Task: estimate the harmonic transition-state theory on RPBE//rev-vdW-DF2 result for the TaN(101̄1) surface reaction TaI₅* → TaI₄* + I* (ε phase, N-terminated slab) (remark: it probably has a faster way to split; no saddle, as the path falls straight to the products; a reactant or product has no intact minimum; further bonds break past the saddle).
Answer: log10 of the backward rate constant in s⁻¹ (300 °C, per site at unit coverages) -2.8